crystal  functional  remark  n at 633 nm
non-crystalline SiZrOx (Si:Zr = 94:6)  r²SCAN with HSE06's shift  a learned potential made the glass  1.495